First-principles data

AlTiN$_2$ [I4$_1$/amd], Cl at a vacancy trap on the N sublattice, Cl surrounded by 3 Al, 3 Ti and 2 N / DFT (r2SCAN) / shortest Cl-Al distance 2.23 Å / shortest Cl-Ti distance 2.30 Å / shortest Cl-N distance 2.79 Å / distance of Cl from the nearest ideal N site (a vacated one) 0.02 Å